With PBEsol on r2SCAN geometries, we obtain for interstitial K in amorphous SiBCN containing 8% H (charge state +1, EF at midgap, averaged over the lowest-energy site of each cell) (remark: not checked against measurements; the glass is a bond-switching model; the guest binds to a flaw of the glass in some cells; the glass settled further in some cells) a solution energy (against bulk K) of -1.63 eV and a solution energy (against a free K atom) of -2.55 eV.
Calculations on a freestanding HfO2 membrane with (001) faces and 6 cation layers, derived from the antipolar orthorhombic Pbca polymorph (indexed with a = 10.0 Å, b = 5.2 Å, c = 5.0 Å, coverage of 2 H2O per 52 Å² on each surface) with one-shot HSE06 on r2SCAN+rVV10 orbitals and geometries (remark: not checked against measurements; sensitive to the arrangement of H; the k-mesh can miss a band edge) yield an electron affinity (from the bulk band edge, face with the higher vacuum level) of 2.10 eV and an electron affinity (from the bulk band edge, face with the lower vacuum level) of 1.71 eV.
With PBEsol, we obtain for Re2LaSi2 [Imma] (r2SCAN-relaxed structure, a < b < c) a ballistic conductance per area (across the (001) plane) of 0.102 ×10¹⁵ S/m², a ballistic conductance per area (across the (100) plane) of 0.290 ×10¹⁵ S/m², a ballistic conductance per area (across the (010) plane) of 0.258 ×10¹⁵ S/m², a ballistic conductance per area (across the (110) plane) of 0.278 ×10¹⁵ S/m², a ballistic conductance per area (across the (101) plane) of 0.287 ×10¹⁵ S/m² and a ballistic conductance per area (across the (011) plane) of 0.254 ×10¹⁵ S/m².
Calculations on the reaction CH3OH* → CH2OH* + H* on N/Ti-terminated TiN(100) with rev-vdW-DF2 yield a C-H distance in the transition state (breaking bond) of 1.53 Å, a magnitude of the transition state's imaginary frequency (rigid slab) of 778 cm-1, a net Bader charge on the adsorbate in the transition state of -0.16 e and a zero-point correction to the forward barrier of -0.15 eV.
With LAK on r2SCAN geometries, we obtain for an O atom (bonded to 4 Ga; 2.86 Å from the defect) at an O vacancy (charge +2; the missing O was bonded to 1 In and 2 Ga; nearest metals Ga at 2.1 Å, Ga at 2.3 Å, Ga at 2.5 Å, In at 2.9 Å and Ga at 2.9 Å) in non-crystalline In–Ga–Zn oxide with [In]:[Ga]:[Zn] = 1:4:1 (remark: such values missed their lab check; a learned potential made the glass) a quadrupole coupling C_Q of ¹⁷O of 2.69 MHz.
With PBEsol, we obtain for single-layer GeS with the SnS-type structure (at +2% strain along the armchair axis with the other axis held, in a form with no polar shift, on the polar form's lattice) (remark: not checked against measurements) an energy relative to the polar form of 149.50 meV per 4-atom cell.
With r2SCAN-D4//ωB97X-D3(BJ), we obtain for the gas-phase ion-pair formation e⁻ + Ir(acac)(C2H4) → Ir(C2H4)⁺ + acac⁻ + e⁻ (acac: acetylacetonato) (remark: not checked against measurements) a thermochemical threshold energy at 0 K of 8.67 eV.
Calculations on the gas-phase reaction Hf(N(CH3)2)3Cp + SiH(NH2)3 → HfH(N(CH3)2)2Cp + Si(NH2)3(N(CH3)2) (second reactant: a molecular model of a hydride on nitride; surface modeled: silicon nitride) with ωB97M-V//ωB97X-D3(BJ) (remark: not checked against measurements) yield a reaction enthalpy at 298 K of 13.0 kJ/mol, a Gibbs energy of reaction at 100 °C and 1 bar of 15.6 kJ/mol, a Gibbs energy of reaction at 200 °C and 1 bar of 16.0 kJ/mol, a Gibbs energy of reaction at 300 °C and 1 bar of 16.3 kJ/mol and a Gibbs energy of reaction at 400 °C and 1 bar of 16.5 kJ/mol.
Calculations on the reaction N-H* + SiMe3(NMe2) → N-SiMe3* + HNMe2 (first ligand exchange) on α-cristobalite SiO2(101) with 4.9 NH2/nm² (A = 1.63 nm² per surface cell) with r2SCAN+rVV10 (remark: this method missed its lab check on barriers; the surface is metastable, as it has a lower form) yield an activation barrier (from the adsorbed state) of 1.30 eV, a transition-state energy (relative to the separated reactants) of 0.66 eV, a reverse barrier (from the adsorbed products) of 1.50 eV and an overall barrier (largest rise from any state to a later one, desorption included) of 1.30 eV.
Calculations on the reaction O(surface) + F2(g) → 2 F(surface) + 1/2 O2(g) on initially bare monoclinic ZrO2(-111), after replacing 10.5 O per nm² by 2 F each (1.33 nm² cell) with RPBE//r2SCAN+rVV10 (remark: not checked against measurements; a rebuilt layer, which a real surface needn't reach) yield a mean reaction energy (from zero up to this coverage) of -4.21 eV.
Calculations on one impact of a neutral 14.3 eV Xe atom on bare Pt(111) (incident at 45° from the normal, on a line that passes 0.44 Å from Pt at the top and 1.89 Å from Pt at the top, slab at 0 K) with r2SCAN molecular dynamics (remark: not checked against measurements; one trajectory, not a mean) yield a number of the slab's bonds left broken of 0.00.
Calculations on monoclinic HfO2, space group P21/c, doped with magnesium (3.12% of cation sites) and containing 1.56% compensating oxygen vacancies (coherent with the (001) plane of the polar phase at +1% biaxial strain, in its own most stable orientation, one SQS supercell (Hf31MgO63)) with PBEsol (remark: not checked against measurements) yield an energy relative to the polar Pca21 film of -57.7 meV per formula unit.
With rev-vdW-DF2, we obtain for an adlayer of NH on N-terminated ε-TaN(10-11) (1.12 nm² cell) (remark: not checked against measurements; the surface itself rearranges; lies above a mixture of thinner and denser layers in rev-vdW-DF2) a mean formation energy per adsorbate (10.7 per nm², against NH3(g) and H2(g)) of -0.03 eV.
With r2SCAN ΔSCF on r2SCAN+rVV10 geometries, we obtain for an O atom (bonded to H and C, and to 2 Mo of the surface) of intact adsorbed iPrOH on bare (110)-oriented molybdenum surface (coverage 0.89 × 10¹⁴ cm⁻²) (remark: not checked against measurements) a core-level O 1s binding-energy shift (relative to O bonded to H and C in gaseous iPrOH, after adding the adsorbate-free surface's work function) of -0.13 eV, an initial-state part of the O 1s shift (relative to O bonded to H and C in gaseous iPrOH, after adding the adsorbate-free surface's work function) of 3.40 eV and a final-state (screening) part of the O 1s shift (relative to O bonded to H and C in gaseous iPrOH, after adding the adsorbate-free surface's work function) of -3.53 eV.
Calculations on SiH2OCH3 on the Si-terminated (10-12) surface of TaSi2 with r2SCAN+rVV10//rev-vdW-DF2 (remark: the same calculation in rev-vdW-DF2 missed its lab check; the surface itself rearranges) yield a formation energy (against CH4(g), H2O(g), SiH4(g) and H2(g)) of -0.86 eV.
With r2SCAN+rVV10, we obtain for the short-circuited Ag/BaTiO3/Ag heterostructure (tetragonal P4mm film, all layers (001)-oriented) (17 cation planes thick, ending in TiO2, fcc Ag strained to fit the film, abrupt single-domain model, at the interface that the polarization points away from) (remark: not checked against measurements) an areal density of contacts from the film's O to the electrode's Ag of 12.7 per nm², a shortest length of contacts from the film's O to the electrode's Ag of 2.35 Å, a mean length of contacts from the film's O to the electrode's Ag of 2.35 Å, an areal density of contacts from the film's Ti to the electrode's Ag of 25.4 per nm², a shortest length of contacts from the film's Ti to the electrode's Ag of 3.19 Å and a mean length of contacts from the film's Ti to the electrode's Ag of 3.19 Å.
Calculations on the palladium vacancy in AlPd [P2_13] with PBEsol (remark: the same calculation in r2SCAN missed its lab check on diffusion in compounds) yield a migration barrier of 2.03 eV and an activation energy of diffusion, formation plus migration (stoichiometric crystal at 300 °C) of 3.68 eV.
Calculations on the gas-phase reaction SnH3(OiPr) → SnH2 + iPrOH with PBE0-D3(BJ) yield a magnitude of the transition state's imaginary frequency of 1374 cm-1, a Sn-H distance in the transition state (breaking bond) of 1.765 Å, a Sn-O distance in the transition state (breaking bond) of 2.152 Å and a O-H distance in the transition state (forming bond) of 1.488 Å.
Calculations on the reaction O-H* + MoO2Cl2 → O-MoO2Cl* + HCl at a full inhibitor layer of aniline (bound by aniline + OH* → C6H6N* + H2O; 4.5 per nm²) on OH-terminated amorphous Al2O3 (7.2 OH nm⁻²) (A = 1.11 nm² per cell) with optB88-vdW//r2SCAN+rVV10 (remark: not checked against measurements; an unconfirmed saddle; one patch of a glass that a learned potential made; the slab has a lower form) yield a transition-state energy (relative to the separated reactants) of 1.46 eV and an activation barrier (from the adsorbed state) of 1.85 eV.
Calculations on SiCl2 adsorbed on the Si-terminated (112) surface of tetragonal WSi2 with RPBE//rev-vdW-DF2 (remark: the same calculation in rev-vdW-DF2 missed its lab check) yield an adsorption energy (negative if bound) of -1.48 eV and a formation energy (against HCl(g), SiH4(g) and H2(g)) of -1.56 eV.
Calculations on tin substituting for boron in h-BN with r2SCAN+rVV10 yield a distance from the Sn atom to its nearest neighbour, N (charge +1) of 1.91 Å, a displacement of the Sn atom from the lattice site (charge +1) of 1.23 Å, a distance from the Sn atom to its nearest neighbour, N (charge 0) of 1.98 Å, a displacement of the Sn atom from the lattice site (charge 0) of 1.02 Å, a distance from the Sn atom to its nearest neighbour, N (charge -1) of 2.06 Å and a displacement of the Sn atom from the lattice site (charge -1) of 0.83 Å.
Calculations on the CH3CH2OH* + Cl* → CH3CH2O* + HCl* step on the (0001) surface of Co with r2SCAN+rVV10//rev-vdW-DF2 (remark: the same calculation in rev-vdW-DF2 missed its lab check) yield an activation barrier from the separately adsorbed reactants of 1.13 eV.
Calculations on polar orthorhombic (Pca21) HfO2 with La on 6.25% of the cation sites, Si on 3.12% of the cation sites and compensating vacancies on 1.56% of the O sites (stress-free, one quasi-random Hf29La2SiO63 cell) with LDA (remark: not checked against measurements; a more distorted form of the stress-free polar phase is lower) yield a mean optical permittivity of 5.05.
Calculations on Zr-doped wurtzite GaN with Zr on 12.5% of cation sites and charge-compensating vacancies on 4.17% of cation sites (no applied stress, one SQS realization with cell contents Ga40Zr6N48, uniformly poled (one domain)) with r2SCAN+rVV10 yield a clamped-ion piezoelectric constant e33 of -0.82 C/m², an internal-strain part of the piezoelectric constant e33 of 2.38 C/m² and a clamped-ion elastic constant C33 of 414 GPa.